(101) NiScSn surface [Pnma], spin polarisation off
functional: r2SCAN
work function: 3.71 eV

(112) Ca2MgPd2 surface [Immm]
functional: r2SCAN
work function: 3.22 eV

(001) MgN2Ta surface [I4_1/amd]
functional: r2SCAN
work function: 2.63 eV

(111) Ag2Li2Sr surface [P4/mmm]
functional: r2SCAN
work function: 3.10 eV

Ti4Ir3 [P-1], (11-1) surface
functional: r2SCAN
work function: 3.73 eV

(100) Ge2RuY3 surface [Pnma]
functional: r2SCAN
work function: 3.33 eV

MnCoGa2 [P4/mmm], (101) surface
functional: r2SCAN
work function: 4.26 eV

(100) Co2InZr2 surface [P4/mbm]
functional: r2SCAN
work function: 3.67 eV

Ba3RhO5 [Immm], (012) surface
functional: r2SCAN
work function: 2.90 eV

(112) Ag3Cd2 surface [C2/m]
functional: r2SCAN
work function: 4.43 eV

(10-10) AlN2Y3 surface [P6_3/mmc]
functional: r2SCAN
work function: 2.63 eV

Hf2Sn [P63/mmc], (10-10) surface
functional: r²SCAN+rVV10
work function: 3.83 eV

(11-1) IrS5Y6 surface [C2/m]
functional: r2SCAN
work function: 2.59 eV

(100) Al4LaY surface [F-43m]
functional: r2SCAN
work function: 3.17 eV

(102) SnTl3Zr12 surface [Pmmm]
functional: r2SCAN
work function: 3.68 eV

(001) Dy5P4S surface [I4/m]
functional: r2SCAN
work function: 3.36 eV

(100) Al3CuGd surface [I4mm]
functional: r2SCAN
work function: 4.16 eV

ScCoSn [Pnma], (210) surface
functional: r2SCAN
work function: 3.91 eV

Sc3SeS2 [Immm], (103) surface
functional: PBEsol
work function: 3.05 eV

MnB [Cmcm], (130) surface
functional: r2SCAN
work function: 4.44 eV

(210) Sc5Se4 surface [I4/m]
functional: r2SCAN
work function: 2.96 eV

LaRu2Si2 [I4/mmm], (001) surface
functional: r2SCAN
work function: 2.00 eV

(111) Al3Ru surface [P4_2/mnm]
functional: r2SCAN
work function: 4.35 eV

(10-1) GaPr3Te2 surface [C2/m]
functional: r²SCAN+rVV10
work function: 3.52 eV

(100) K4O5Re surface [I4]
functional: r2SCAN
work function: 2.04 eV

(210) Al3Zr5 surface [I4/mcm]
functional: r2SCAN
work function: 3.99 eV
expt.: Al3Zr5 (phase not stated): work function 3 eV (1550 K, approximate)

(100) AlSc2Si2 surface [P4/mbm]
functional: r²SCAN+rVV10
work function: 4.31 eV

(023) C2CoTa4 surface [Cmcm], spin polarisation off
functional: r2SCAN
work function: 4.02 eV

AgTe5 [Cmcm], (021) surface
functional: r²SCAN+rVV10
work function: 4.71 eV

(101) GeRhSc surface [Pnma]
functional: r2SCAN
work function: 3.49 eV

(112) Ir2Nb surface [I4_1/amd]
functional: r2SCAN
work function: 4.41 eV

(010) AsSc5Se5 surface [C2/m]
functional: r2SCAN
work function: 3.57 eV